crystal, space group, method, calculated excess of the least direct gap over the band gap in TASK [eV]
CaMgAlCN, P3m1, TASK, 1.01
BeCN₂, Amm2, TASK, 0.83
SC16 GaAs, Pa-3, TASK, 0.00
K₄AgPO₄, P2₁/m, TASK, 0.69
Zr₃WS₈ (zirconium tungsten sulfide), P312, TASK, 0.40
Cd₅SeS₄, R3m, TASK, 0.00
AgZnGaS₃ (silver zinc gallium sulfide), Cm, TASK, 0.06
zincite (ZnO), -, TASK, 0.00
InAlP₂ (indium aluminum phosphide), Pmn2₁, TASK, 0.03
Ti₂Sn₃O₁₀ (titanium tin oxide), Pca2₁, TASK, 0.00
beta-GeS₂, -, TASK, 0.00
Hf₂ZrN₄ (hafnium zirconium nitride), Fd3̄m, TASK, 0.24
LuCuO₂ (lutetium copper oxide), P6₃/mmc, TASK, 0.03
ZrNF, Pmmn, TASK, 0.03
GaAlSi₂As₂, P3m1, TASK, 0.53
ScAl5C4O, R3m, TASK, 0.81
Ag₂Zn₂GeSiTe₆, P1, TASK, 0.43
Ag₄SbPS₆, Cm, TASK, 0.00
WN₂ (tungsten nitride), P6̄m2, TASK, 0.31
YAgZnTe₃ (yttrium silver zinc telluride), R3m, TASK, 0.32
NaLi₂YP₂ (sodium lithium yttrium phosphide), P3̄m1, TASK, 1.03
Se₂S, C2, TASK, 0.22
TiO₂-II, Pbcn, TASK, 0.01
Rh₂O₃ (rhodium oxide), Pbcn, TASK, 0.00